We ran DFT-PBE on rhombohedral MnGeO3 (R3c, No. 161) (-3.6% biaxial strain parallel to (0001), zero out-of-plane strain) and found that its largest single-site spin moment (m_max) is 4.270 Bohr magnetons, its energy relative to the unstrained structure is 45.10 meV/atom and its mean in-plane stress σ_∥ (positive = tensile) is -20.73 GPa. In experiments on unstrained MnGeO3 (orthopyroxene (enstatite type), Pbca), the ordered moment is 4.04 μB (for Mn, 4.2 K, second Mn sublattice, neutron diffraction).